First-principles data

compound	system	method	remark	smallest-magnitude principal component of the technetium-99 hyperfine interaction [MHz]	principal value of A(⁹⁹Tc) second largest in magnitude [MHz]	largest-magnitude principal value of the ⁹⁹Tc hyperfine tensor [MHz]	core-polarization contribution to the ⁹⁹Tc isotropic hyperfine coupling [MHz]
monoclinic hafnia	Tc-on-Hf substitution, charge +1, spin 1, about C1 symmetry, nucleus: Tc with 7 O at 1.93 to 2.15 Å, part of the defect and with the most spin	HSE06	transition-metal guests' couplings missed their lab check; the orbital term is left out, and may be large	-256	-337	-410	-83.1